DFT results

When ZnO (zinc oxide) in P6$_3$mc (wurtzite-type, compressed along [2$\bar{1}$$\bar{1}$0] with transverse and shear stresses relaxed to zero) is calculated with r2SCAN (remark: past the first instability in r2SCAN), the compressive load per unit instantaneous area at 14% axial shortening is 22.2 GPa, the compressive load per unit instantaneous area at 16% axial shortening is 27.4 GPa, the compressive load per unit instantaneous area at 18% axial shortening is 33.3 GPa, the compressive load per unit instantaneous area at 20% axial shortening is 40.6 GPa, the compressive load per unit instantaneous area at 22% axial shortening is 49.0 GPa and the compressive load per unit instantaneous area at 24% axial shortening is 59.7 GPa. We ran RPBE on intermetallic CoAl in Pm$\bar{3}$m (under [100] uniaxial compressive stress) (remark: past the first instability in r2SCAN) and found that its compressive load per unit instantaneous area at 8% axial shortening is 24.9 GPa, its compressive load per unit instantaneous area at 10% axial shortening is 33.9 GPa, its compressive load per unit instantaneous area at 12% axial shortening is 44.0 GPa, its compressive load per unit instantaneous area at 14% axial shortening is 55.5 GPa, its compressive load per unit instantaneous area at 16% axial shortening is 67.9 GPa and its compressive load per unit instantaneous area at 18% axial shortening is 79.8 GPa. When intermetallic Al$_3$Sc in Pm$\bar{3}$m (L1_2 ordered cubic structure, compression along [110] under uniaxial stress (other components relaxed)) is calculated with r2SCAN (remark: past the first instability in r2SCAN), the compressive load per unit instantaneous area at 18% axial shortening is 78.7 GPa, the compressive load per unit instantaneous area at 20% axial shortening is 94.9 GPa, the compressive load per unit instantaneous area at 22% axial shortening is 112.6 GPa, the compressive load per unit instantaneous area at 24% axial shortening is 133.5 GPa, the compressive load per unit instantaneous area at 26% axial shortening is 158.2 GPa and the compressive load per unit instantaneous area at 28% axial shortening is 184.1 GPa. We ran PBEsol on NbN in Fm-3m (in compression along [100], other stresses relaxed) (remark: in r2SCAN the structure is unstable, or nearly so, even before it's strained) and found that its compressive load per unit instantaneous area at 24% axial shortening is 454.5 GPa, its compressive load per unit instantaneous area at 26% axial shortening is 464.3 GPa, its compressive load per unit instantaneous area at 28% axial shortening is 463.4 GPa and its compressive load per unit instantaneous area at 30% axial shortening is 464.5 GPa. We ran RPBE on AlAs in F-43m (in compression along [100], other stresses relaxed) and found that its compressive load per unit instantaneous area at 0.8% axial shortening is 0.58 GPa, its compressive load per unit instantaneous area at 2% axial shortening is 1.40 GPa, its compressive load per unit instantaneous area at 4% axial shortening is 2.68 GPa, its compressive load per unit instantaneous area at 6% axial shortening is 3.77 GPa, its compressive load per unit instantaneous area at 8% axial shortening is 4.79 GPa and its compressive load per unit instantaneous area at 10% axial shortening is 5.60 GPa. When GeTe in R3m (polar rhombohedral structure, in compression along [10-10], other stresses relaxed) is calculated with r2SCAN (remark: past the first instability in r2SCAN), the compressive load per unit instantaneous area at 24% axial shortening is 6.63 GPa.